Calculations on gaseous IrH(CO)4⁻ (doublet, anion of: tetracarbonylhydridoiridium) with ωB97X-D3(BJ) yield a Hirshfeld charge on Ir of -0.09 e, a Hirshfeld charge on H of -0.09 e, a least positive net Hirshfeld charge on one coordinated CO of -0.35 e, a highest net charge on an individual carbonyl ligand from Hirshfeld population analysis of -0.16 e, a Hirshfeld atomic spin population of iridium of 0.18 and a Hirshfeld atomic spin population of hydrogen of 0.04. With ωB97X-D3(BJ), we obtain for gaseous IrCp(CO) (name: carbonyl(cyclopentadienyl)iridium) (remark: a ground state's spin is unsure) a Hirshfeld charge on Ir of 0.03 e, a total Hirshfeld charge of the cyclopentadienyl group of 0.04 e, a sum of Hirshfeld atomic charges over the CO ligand of -0.07 e, a Hirshfeld atomic spin population of iridium of 1.43, a Hirshfeld spin density on the cyclopentadienyl ligand of 0.38 and a Hirshfeld spin population on the carbonyl ligand of 0.19. Calculations on gaseous Ir(MeCp)(CO)⁺ (doublet, cation of: carbonyl(methylcyclopentadienyl)iridium) with ωB97X-D3(BJ) yield a Hirshfeld charge on Ir of 0.33 e, a q_Hirshfeld(MeCp) of 0.54 e, a sum of Hirshfeld atomic charges over the CO ligand of 0.13 e, a Hirshfeld atomic spin population of iridium of 0.61, a spin population on the MeCp fragment from Hirshfeld analysis of 0.27 and a Hirshfeld spin population on the carbonyl ligand of 0.12. Calculations on gaseous IrCp(C2Me2)⁺ (doublet, cation of: (2-butyne)(cyclopentadienyl)iridium) with ωB97X-D3(BJ) yield a Hirshfeld charge on Ir of 0.28 e, a total Hirshfeld charge of the cyclopentadienyl group of 0.43 e, a Hirshfeld charge on the 2-butyne ligand of 0.29 e, a Hirshfeld atomic spin population of iridium of 0.61, a Hirshfeld spin density on the cyclopentadienyl ligand of 0.24 and a Hirshfeld spin population on the 2-butyne ligand of 0.15. With ωB97X-D3(BJ), we obtain for gaseous IrOCl2⁻ (triplet, anion of: dichlorooxoiridium) a Hirshfeld charge on Ir of 0.09 e, a Hirshfeld charge on O of -0.32 e, a partial charge per Cl atom (Hirshfeld) of -0.39 e, a Hirshfeld atomic spin population of iridium of 1.19, a Hirshfeld atomic spin population of oxygen of 0.68 and a Hirshfeld spin population on each Cl atom of 0.07. With ωB97X-D3(BJ), we obtain for gaseous IrH(chd) (name: (1,3-cyclohexadiene)hydridoiridium) a Hirshfeld charge on Ir of 0.11 e, a Hirshfeld atomic charge of the terminal H on the Ir centre of -0.14 e and a Hirshfeld charge on the 1,3-cyclohexadiene ligand of 0.03 e. Calculations on gaseous IrCp(CO)(PF3)⁻ (doublet, anion of: carbonyl(cyclopentadienyl)(trifluorophosphine)iridium) with ωB97X-D3(BJ) yield a Hirshfeld charge on Ir of -0.07 e, a total Hirshfeld charge of the cyclopentadienyl group of -0.44 e, a sum of Hirshfeld atomic charges over the CO ligand of -0.25 e, a Hirshfeld charge q(PF₃) of -0.24 e, a Hirshfeld atomic spin population of iridium of 0.41 and a Hirshfeld spin density on the cyclopentadienyl ligand of 0.25. With ωB97X-D3(BJ), we obtain for gaseous IrOI (name: iodooxoiridium) (remark: a ground state's spin is unsure) a Hirshfeld charge on Ir of 0.21 e, a Hirshfeld charge on O of -0.18 e and a Hirshfeld charge on I of -0.03 e.